{"formula": "(11-20) ordered ZnS0.5Se0.5 surface", "sg": "P3m1, trigonal", "case": "film thickness 9.9 Å", "xc": "revPBE+D3(BJ)", "E_vac − E_VBM [eV]": 5.8}
{"formula": "PtSSe", "sg": "P2_1/m, monoclinic", "case": "sheet, N = 3 layers", "xc": "PBE+rVV10L", "E_vac − E_VBM [eV]": 5.0}
{"formula": "(001) NbYO4 surface", "sg": "P2/c, monoclinic", "case": "film thickness 7.9 Å", "xc": "PBE", "E_vac − E_VBM [eV]": 6.9}
{"formula": "2H-MoTe2", "sg": "P6_3/mmc, hexagonal", "case": "sheet, N = 2 layers", "xc": "rev-vdW-DF2", "E_vac − E_VBM [eV]": 5.1, "measured": "MoTe2 (P63/mmc): ionisation energy = 4.9 eV ((0001) face, photoemission)"}
{"formula": "(10-10) 2H-ZnS surface", "case": "film thickness 9.7 Å", "xc": "PBE", "E_vac − E_VBM [eV]": 5.8, "measured": "ZnS (phase not stated): ionisation energy = 7.5 eV (photothreshold)"}
{"formula": "(100) Cd3F2Br4 surface", "sg": "I4/mmm, tetragonal", "case": "film thickness 8.1 Å", "xc": "PBE", "E_vac − E_VBM [eV]": 7.2}
{"formula": "HgZn2Te3", "sg": "P3m1", "case": "(11-20) surface, 8.8 Å film", "xc": "LDA", "E_vac − E_VBM [eV]": 5.3}
{"formula": "(010) AlBN2 surface", "sg": "Cm, monoclinic", "case": "film thickness 5.4 Å", "xc": "PBE", "E_vac − E_VBM [eV]": 5.1}
{"formula": "In2AlP2As", "sg": "P3m1", "case": "(11-20) surface, 6.1 Å film", "xc": "PBEsol", "E_vac − E_VBM [eV]": 5.3}
{"formula": "monoclinic GaTe", "sg": "C2/m", "case": "sheet, 1 layer", "xc": "LDA", "E_vac − E_VBM [eV]": 5.1, "measured": "GaTe (C2/m): ionisation energy = 4.95 eV"}
{"formula": "stishovite (SiO2)", "sg": "P42/mnm", "case": "(001) surface, 6.7 Å film", "xc": "r2SCAN", "E_vac − E_VBM [eV]": 7.2, "measured": "SiO2 (amorphous): ionisation energy = 9.4 eV"}
{"formula": "(11-20) ordered MgS0.5Se0.5 surface", "sg": "R3m, rhombohedral", "case": "film thickness 6.2 Å", "xc": "PBE", "E_vac − E_VBM [eV]": 5.9}
{"formula": "(10-11) Y2TeO6 surface", "sg": "R-3, rhombohedral", "case": "film thickness 9.8 Å", "xc": "PBEsol", "E_vac − E_VBM [eV]": 6.0}
{"formula": "(10-10) BiBaNa surface", "sg": "P-62m, hexagonal", "case": "film thickness 7.4 Å", "xc": "PBEsol", "E_vac − E_VBM [eV]": 2.9}
{"formula": "(010) VNbO5 surface", "sg": "Cm, monoclinic", "case": "film thickness 9.3 Å", "xc": "LDA", "E_vac − E_VBM [eV]": 7.1}
{"formula": "(001) wolframite-type WZnO4 surface", "case": "film thickness 10.0 Å", "xc": "HSE06@PBE", "E_vac − E_VBM [eV]": 9.0}